DFT results

DFT-HSE06 run on Fe3GaBa8Se4 in Cm finished: calculated bandgap energy = 0.00 eV
optB88-vdW run on Ga3Bi in P4mm (remark: doubtful) finished: N(E) within ~0.4 eV of EF = 0.482 states/eV per atom